Formula; Space group; Functional; Result
LaFePdSi2; I-4m2; r2SCAN; "La 5d partial density of states at the Fermi level per eV per La atom 0.51; La 4f partial density of states at the Fermi level per eV per La atom 0.044; Fe 3d partial density of states at the Fermi level per eV per Fe atom 0.91; Pd 4d partial density of states at the Fermi level per eV per Pd atom 0.15; Si 3p partial density of states at the Fermi level per eV per Si atom 0.17"
Ca3MgO; Pm-3m; r2SCAN; "shear modulus 26.4 GPa; modulus of elasticity in tension 66.0 GPa; ν 0.25; mass per unit volume 2.19 g cm⁻³; bulk modulus under hydrostatic loading 44.1 GPa; Ranganathan–Ostoja-Starzewski anisotropy index 2.3"
Ti3ZnAl; Cmcm; r2SCAN; "zinc electric field gradient (V_zz) -5.74 ×10²¹ V/m²; EFG asymmetry parameter η at the Zn site 0.03; absolute value of eQV_zz/h at the zinc nucleus 16.9 MHz; highest Zn NQR frequency 5.08 MHz; aluminum electric field gradient (V_zz) -3.05 ×10²¹ V/m²; EFG asymmetry parameter η at the Al site 0.03"
Y2Pt4GeSi3; P-4m2; r2SCAN; "imaginary part of the interband dielectric function at 0.5 eV 44; imaginary part of the interband dielectric function at 0.75 eV 26; imaginary part of the interband dielectric function at 1 eV 22; imaginary part of the interband dielectric function at 1.25 eV 24; imaginary part of the interband dielectric function at 1.5 eV 17; imaginary part of the interband dielectric function at 2 eV 12"
Sr(BrO3)2; Cc; r2SCAN; energy separation ΔE to the next valence band 0.00 eV
Pd8PtAl2; C2/m; r2SCAN; "Pd 4d partial density of states at the Fermi level per eV per Pd atom 0.79; Pt 5d partial density of states at the Fermi level per eV per Pt atom 1.19; Al 3p partial density of states at the Fermi level per eV per Al atom 0.14"
LiB6C; Amm2; r2SCAN; electron effective mass 0.32 m₀
Tl2CuNpCl8; P2/m; r²SCAN+rVV10; "electron effective mass along [010] 1.0 m₀; effective mass of electrons in the [101] direction 1.9 m₀"